[PBEsol ΔSCF on r2SCAN+rVV10 geometries] β-Ga2O3 (010) surface without adsorbates, surface Ga atom (bonded to 3 O, and to F of the adsorbate; 0.1 Å below the adsorbate-free surface's top heavy atom; one of 3 alike) beside reacted NF3 (split into NO (with O from the slab, with no bond to the surface) and 3 × F (on Ga)), adsorbed at an areal density of 0.73/nm² (remark: its lab check passed, but had no case like this; the surface is metastable, as it has a lower form; its calibration, in a metal, may not carry over; other products may be lower): Ga 2p3/2 core-level binding energy (CLBE, from the surface's pre-adsorption vacuum level, aligned to one measured peak) = 1123.28 eV